DFT results

[revTPSS] MgSnN₂ (magnesium tin nitride) (space group R3̄m): mean atomic volume = 15.3 Å^3/atom
[PBE] Ta₄WVC₆ (space group P3m1), -2.4% biaxial strain parallel to (0001): mean atomic volume = 10.4 Å^3/atom